Calculated properties

At the PBEsol level, Ti randomly substituted for Ta in Ta (tantalum metal) (Im-3m, No. 229) (N<sub>defects</sub>/N<sub>sites</sub> = 6.0/100) shows a typical nearest-neighbour Ti–Ti separation of 3.58 angstrom, a typical d<sub>NN</sub>(Ti→Ta) of 2.83 angstrom and a typical nearest-neighbour Ta–Ta separation of 2.82 angstrom.